DFT results

formula & space group & case & functional & remark & result \\
\hline
gas-phase reaction e + CoOF → CoF + O⁺ + 2e & - & - & B2GP-PLYP-D3(BJ)//ωB97X-D3(BJ) & not checked against measurements; a ground state's spin is unsure & reaction threshold energy from thermochemistry at 0 K 18.43 eV \\
TaB2 & P6/mmm & H trapped at a vacancy of B, H next to 3 Ta and 4 B & r²SCAN & the real crystal is probably full of vacancies, unlike this ideal one & smallest ħω of the three localized H modes in a rigid host lattice 118 meV; second-lowest of the three local vibrational mode energies of H (host atoms fixed) 148 meV; highest H vibrational frequency ħω in the rigid-lattice approximation 148 meV \\
Ni(PF$_{3}$)$_{4}$ adsorbed on the Al/Ni-terminated NiAl(110) surface & - & - & detailed balance with unit sticking on optB88-vdW//rev-vdW-DF2 & the same calculation in rev-vdW-DF2 missed its lab check on binding energies & log10(k$_{des}$/s⁻¹) at 200 °C 11.5; log10(k$_{des}$/s⁻¹) at 300 °C 12.5; log10(k$_{des}$/s⁻¹) at 400 °C 13.2 \\
amorphous Ga2O3 & - & Ga atom (neighbours O at 1.83, 1.86 and 1.91 Å; nearest metal Ga at 3.06 Å; 1.82 Å from the defect) with the most spin in its sphere at an O vacancy (charge +1; the missing O was bonded to 3 Ga; nearest metals Ga at 1.8 Å, Ga at 2.1 Å, Ga at 3.0 Å, Ga at 3.2 Å and Ga at 3.3 Å) & HSE06 on r2SCAN geometries & a learned potential made the glass; this form is never the stable one in HSE06 & s-like net spin within the atom's PAW radius 0.178 electrons; l = 1 projected spin population in the atom's PAW augmentation sphere 0.140 electrons; atomic d spin population ρ$_{d}$ within the PAW radius 0.001 electrons \\
reaction CH$_{3}$CHCH$_{2}$(a) → CH$_{2}$CHCH$_{2}$(a) + H(a) on PtSi(011), Si termination, b < a < c axis convention & - & - & harmonic transition-state theory on optB88-vdW//rev-vdW-DF2 & the same calculation in rev-vdW-DF2 missed its lab check on barriers; no saddle, as the path falls straight to the products & log10(k$_{f}$/s⁻¹) at 200 °C 1.9; log10(k$_{f}$/s⁻¹) at 300 °C 3.8; log10(k$_{f}$/s⁻¹) at 400 °C 5.2; base-10 logarithm of the per-site reverse rate constant in s⁻¹ at 300 °C and unit coverages 3.6; reactive sticking coefficient at 300 °C (log10) -0.2 \\
Cl in place of one Si atom 0.6 Å below the Si-terminated hexagonal MoSi2(10-11) surface & - & Cl relaxes off the site & RPBE on rescaled rev-vdW-DF2 geometries & the same calculation in rev-vdW-DF2 missed its lab check on pure metals & substitution energy ΔE$_{sub}$ (Cl source: HCl gas minus 0.5 H$_{2}$, Si sink: solid Si) 0.26 eV; impurity segregation energy, E(this site) − E(same site type 4.5 Å deep) -4.55 eV \\
ZrO$_{2}$, polar orthorhombic Pca21 structure, O sublattice 6.25% vacant with no charge compensation & - & stress-free, Zr32O60 cell & PBEsol & not checked against measurements & Hill bulk modulus, B$_{H}$ 186 GPa; isotropic aggregate shear modulus, (G$_{V}$ + G$_{R}$)/2 97 GPa \\
aqueous-phase ligand substitution step [SnCl(OH)$_{5}$]²⁻ + H⁺ + Cl⁻ ⇄ [SnCl$_{2}$(OH)$_{4}$]²⁻ + H$_{2}$O & - & - & PBE0-D3(BJ)/SMD//B3LYP-D4 with no outer waters and a literature proton hydration energy & not checked against measurements, and ωB97M-V/SMD's mean absolute error on binding constants is 8.1 log units & decadic logarithm of K$_{eq}$ at 25 °C 15.6 \\
gaseous Hf(OEt)2⁻ & - & doublet, anion of: diethoxohafnium & ωB97X-D3(BJ) & - & distance from the hafnium centre to a ligand oxygen atom 1.982 Å; O–Hf–O valence angle 176 ° \\
gaseous SiO2 & - & name: silicon dioxide & ωB97M-V without VV10//ωB97X-D3(BJ) & - & net dipole moment 0.00 D \\
gas-phase dissociative electron attachment e⁻ + PMe2 → PMe + CH3⁻ & - & - & B2GP-PLYP-D3(BJ)//ωB97X-D3(BJ) & not checked against measurements & reaction threshold energy from thermochemistry at 0 K 2.86 eV \\
COS/CoSi$_{2}$(111), clean surface, Si-Co-Si trilayer termination & - & coverage 0.91 per nm², reacted: split into CO (on Co) and S (on Co and Si), 1 S-C bond opened & vdW-DF2 & not checked against measurements; other products may be lower & reactive adsorption energy relative to the gas-phase molecule (negative = exothermic) -1.47 eV \\